First-principles data

the reaction Al(CH3CH(CH2)CH3)2Cl* → Al(CH3CH(CH2)CH3)Cl* + CH3CH(CH2)CH3* on Al-terminated Ni2Al3(10-11); RPBE//rev-vdW-DF2; activation energy from the adsorbed reactant 0.23 eV; E$_{TS}$ − E(gas-phase reactant) -0.25 eV
amorphous Ga2O3, O atom (bonded to 3 Ga; 3.09 Å from the defect) at an O vacancy (charge 0; the missing O was bonded to 3 Ga; nearest metals Ga at 1.6 Å, Ga at 1.6 Å, Ga at 2.7 Å, Ga at 3.1 Å and Ga at 3.6 Å); r2SCAN (remark: not checked against measurements; a learned potential made the glass; with the core hole its sign may differ); initial-state O 1s core-level binding energy shift relative to the O average in the defect-free film -0.58 eV; O 1s binding energy shift in the initial-state approximation, relative to the same atom without the defect -0.02 eV
amorphous Ga-Zn-O with Ga:Zn = 1:5, Zn atom (bonded to 4 O at 1.95 to 2.08 Å) (the higher in coupling of 2 such), quenched structure 5, no defects; r2SCAN (remark: such values missed their lab check; a learned potential made the glass); C_Q(⁶⁷Zn) 19.3 MHz; quadrupolar asymmetry parameter η$_Q$ 0.72
a parallel bilayer of CdCl2 on HfSe2 sliding from AbC AbC to AbC BcA stacking, sites lettered from the bottom, anions in capitals, strained to a common lattice; optB86b-vdW (remark: not checked against measurements); in-plane lattice constant 3.757 Å; electrostatic potential step change (top − bottom, in vacuum) -37.9 mV; switchable 2D polarization (half the absolute change in out-of-plane dipole moment per unit area) 0.168 pC/m
WC in P-6m2, Re migration by the vacancy mechanism, on W's site, paired with a vacancy of W; RPBE on r2SCAN geometries (remark: the same calculation in r2SCAN missed its lab check); activation energy for diffusion with a frozen-in vacancy concentration 3.89 eV
HfZrO4 in Pc, Si on Hf's site next to Si on Hf's site, polar orthorhombic phase, Hf and Zr in alternate (001) planes, charge -1, spin 1/2, about C1 symmetry, nucleus: Si with 4 O at 1.66 to 1.70 Å, part of the defect, 3.55 Å from the atom with the most spin; PBEsol on HSE06 geometries (remark: this charge is never the stable one); Voronoi atomic spin population ρ 0.001 electrons
second transition state in the aqueous oxidation of the Si-Si bond of Si(OH)3-Si(GeH3)3 (a cluster model of SiGe) by peracetic acid, 3 further explicit waters, etchant at 1 mol/L, multistep oxidation; at this point: H transfer; ωB97M-V/SMD//B3LYP-D4; Wiberg bond order between the central Si and the leaving Si 0.80; IAO charge on the central Si atom 1.56 e; IAO partial charge of the leaving silicon atom -0.13 e
initially bare TiN(100), with N replaced by O at 8.4 per nm², recoil ejection of TiO3 from the surface, collective kick of the TiO$_3$ unit (shared ligands in) along the surface normal, outward, 2 Ti–N and 12 O–Ti bonds to the surface, Ti at −0.36 Å relative to the highest atom, 0.71 nm² cell, 0 K; r2SCAN molecular dynamics (remark: not checked against measurements); estimated outward kinetic energy of the ejected TiO$_2$ after a recoil of 23.21 eV 0.11 eV; estimated outward kinetic energy of the ejected TiO$_3$ after a recoil of 29.66 eV 7.59 eV
amorphous In-Ga-Zn oxide (In:Ga:Zn = 5:1:3), O atom (of a hydroxyl; neighbours In at 2.20 Å (which has 5 O), In at 2.21 Å (6 O), Zn at 2.38 Å (5 O); H at 0.965 Å; 0.97 Å from the defect) at interstitial H (charge -1; as a hydroxyl; nearest metals Zn at 2.6 Å, Zn at 2.6 Å, In at 2.6 Å, In at 2.6 Å and Ga at 2.7 Å); HSE06 on r2SCAN geometries (remark: such values missed their lab check; a learned potential made the glass; metals trap two of the electrons, and in HSE06 such forms are almost never as stable as charge +1; includes a lasting rearrangement of the glass); ¹⁷O quadrupole coupling constant (C_Q) -6.15 MHz; quadrupolar asymmetry parameter η$_Q$ 0.28
NH$_2$-, OH- and NH-terminated amorphous Si$_2$N$_2$O (1.7, 3.4 and 3.4 per nm², respectively), C atom (bonded to O and 2 C, and to N of the surface) of intact adsorbed hexafluoroacetylacetone (enol), adsorbate coverage of 0.85 per nm²; HSE06 ΔSCF on r2SCAN+rVV10 geometries (remark: its lab check passed, but had no case like this; one small patch, and a learned potential made the glass; the surface is metastable, as it has a lower form; at best metastable, as a reacted form is lower); C 1s binding energy (referenced to the vacuum level of the adsorbate-free surface, calibrated to one measured line) 293.76 eV
gas-phase proton-transfer reaction SnH$_2$(CH$_3$)$_2$ + H$_2$ → SnH$_3$(CH$_3$) + CH$_4$; ωB97X-D3(BJ); Sn-H distance (new bond, first product) 1.71 Å; Sn–H Mayer bond order in the first product (new bond) 0.95; Hirshfeld atomic charge of tin in product 1 0.39 e; newly formed H–C bond distance in product 2 1.10 Å; Mayer bond order (MBO) of the newly formed H–C bond in the second product 1.00
O-deficient site (V_O) with added N close to the a-HfO$_2$/a-In$_3$GaZn$_2$O$_8$ interface, 0.5 Å into the a-In$_3$GaZn$_2$O$_8$ from interface 1; HSE06 (remark: one site in one model; a metastable level; the glass itself may hold the carrier; the passivant doesn't stay bonded at the defect; includes a wider rearrangement of the stack; its depth differs with its charge; this method missed its lab check); defect level (+5/+4) above E$_V$ of a-In$_3$GaZn$_2$O$_8$ 2.03 eV
anatase (titanium dioxide), yttrium–hydrogen complex (Y$_\text{Ti}$–H$_\text{i}$), charge +1, spin 1/2, about Cs symmetry, nucleus: Ti with 6 O at 1.82 to 2.13 Å, 2.13 Å from the atom with the most spin; DD-PBE0 on HSE06 geometries (remark: a lower, rearranged state exists); isotropic hyperfine parameter a for ⁴⁷Ti 2.60 MHz; axial component of the ⁴⁷Ti hyperfine tensor, (A∥ − a$_{iso}$)/2 -0.14 MHz; ⁴⁷Ti quadrupolar coupling constant 27.3 MHz; Voronoi atomic spin population ρ -0.020 electrons
a 2-atom Pt cluster on bare Si(100), with buckled dimers (p(2×2)), lowest form found, including any reaction with the surface; r2SCAN+rVV10 (remark: this method missed its lab check; an atom lies within the surface; it reacts with the surface, and a lower structure may well be missing); cluster binding energy per atom vs. separated adatoms on the surface (positive = bound) 0.67 eV; excess energy per atom relative to the bulk metal -0.28 eV
hydroxylated (-111) face of monoclinic-phase HfO$_2$ with singly coordinated OH at 2.3 nm⁻² and bridging OH at 2.3 nm⁻², band of the torsion of OH bonded to Hf (mixed with the motion of the slab's own bonds; one mode per cell) at the reacting site before the step O-H* + TiCl4 → O-TiCl3* + HCl, 1.3 nm² supercell; PBEsol (remark: not checked against measurements; less sure, as it couples to atoms that were held); IR intensity per cell with the field normal to the surface 30 km/mol
cubic diamond (carbon), oxygen–oxygen complex (O$_\text{C}$–O$_\text{C}$), charge -1, spin 1/2, about Cs symmetry, nucleus: C with 3 C at 1.48 to 1.49 Å, with the most spin; r2SCAN on HSE06 geometries; Voronoi atomic spin population ρ 0.611 electrons
the reaction Ru(dmpd)2* + H* → Ru(dmpd)* + Hdmpd* on Ru(0001), Hdmpd: 2,4-dimethyl-1,3-pentadiene, dmpd: 2,4-dimethylpentadienyl; r2SCAN+rVV10//rev-vdW-DF2 (remark: this method puts whole depositions too far uphill); reaction energy E$_{rxn}$, non-interacting separate adsorbates -2.69 eV
the aqueous oxidation of the Ge-H bond of Ge(SiH3)(OH)2-H (a cluster model of SiGe) by H2O2, 3 further explicit waters, etchant at 1 mol/L, multistep oxidation; ωB97M-V/SMD//B3LYP-D4 (remark: this method missed its lab check; in ωB97M-V/SMD it lies below a neighboring minimum, so is no barrier from that side); free energy of activation from the separated reactants to the first transition state at 25 °C (Ge–O bond formation with 2 hydrogen transfers) 84.6 kJ/mol
the reaction cyclo[CH2CH2CH2CH2CH2CH2CH2CH2]* → cyclo[CH2CH2CH2CH2CH2CH2CH2CH]* + H* on Al/Cu-terminated η2-CuAl(001) (axes b < c < a); rev-vdW-DF2; d$_{TS}$(C-H), breaking bond 1.67 Å; TS imaginary mode frequency with a frozen slab (absolute value) 1021 cm-1; net Bader charge of the adsorbate at the transition state -0.65 e; ZPVE correction to the forward barrier height -0.18 eV
adsorbate-free Cu (111) facet, N atom (in C2H6N; bonded to 2 C, and to 2 Cu of the surface) of reacted Sn(NMe2)4 (split into C6H18N3Sn (on Cu) and C2H6N (on Cu)), adsorbate coverage of 0.67 per nm²; PBEsol ΔSCF on r2SCAN+rVV10 geometries (remark: not checked against measurements; other products may be lower); vacuum-referenced N 1s binding-energy shift (using the adsorbate-free surface work function) relative to N bonded to 2 C and Sn in gaseous Sn(NMe2)4 -0.77 eV
a shorted capacitor of wurtzite AlN (0001) between Ti-ended TiN(111) electrodes, 8 cation planes thick, rock-salt TiN strained to fit the film, abrupt single-domain model, with 1 N added for each outermost cation at its top interface, polarized away from the top interface; RPBE on r2SCAN+rVV10 geometries (remark: not checked against measurements; an electrode reconstructed; includes any change in the interface's reconstruction); formation energy with respect to the stoichiometric interface and N$_2$ at 0 K, without corrections -0.25 eV per N added
Al in an interstitial site at the (11-21) twin boundary of WC-structured TaN, 1 solute atom per 0.66 nm²; RPBE (remark: not checked against measurements); ΔW$_{sep}$ per solute atom (Rice-Wang), solute at the most stable site of either fracture surface, negative for embrittlement -3.74 eV
silicon carbide (SiC) in P6$_3$mc, C PKA, single 22.6 eV recoil event, 4H structure, one of the nonequivalent lattice sites, 4-fold coordinated by Si, 192-atom simulation cell, T = 0 K, initial velocity ~3° from directly away from a bonded atom, at 68° to a nearest-neighbor direction and 112° to the c-axis, aimed 1.6 Å wide of the Si atom 3.2 Å ahead; PBEsol on r2SCAN geometries (remark: not checked against measurements); stored defect energy after relaxation 10.84 eV
wurtzite GaN in P63mc, Mn on Ga's site next to P on N's site, charge +2, C3v symmetry, local vibrational mode: the highest of 2, mainly a stretch of Mn-P, in a phonon gap; RPBE at r2SCAN's lattice (remark: its lab check passed, but had no case like this); harmonic vibrational frequency 462 cm-1